DFT results

- SbSrZr (I4/mmm, tetragonal), +2.4% equibiaxial strain in (001): LDA (VWN) N(E) within ~0.2 eV of EF 1.079 states/eV per atom
- americium(III) bromide (P6_3/m, hexagonal): PBEsol+SOC (remark: doubtful) N(E) within ~0.2 eV of EF 1.645 states/eV per atom
- FeGeMn (Pmmn, orthorhombic), at p = 6 GPa: HSE cell volume per atom 14.1 Å3/atom
- pyrite-type GeN2: PBEsol+D3(BJ) (remark: doubtful) harmonic mean of the directional hole effective masses 0.468 m₀